First-principles data

Task: estimate the HSE06 result for a nearest-neighbor Va_Hf–F_O pair in tetragonal hafnium(IV) silicate (HfSiO4) [I41/amd] (charge 0, spin 1/2, about C1 symmetry, nucleus: F with 1 Si at 1.62 Å and 1 Hf at 2.46 Å, part of the defect, 3.14 Å from the atom with the most spin) (remark: this charge is never the stable one; in a test radical the isotropic part was over 25% off the all-electron value).
Answer: isotropic part of the fluorine-19 hyperfine coupling -0.60 MHz and ¹⁹F dipolar hyperfine coupling T (A∥ = A_iso + 2T) 2.92 MHz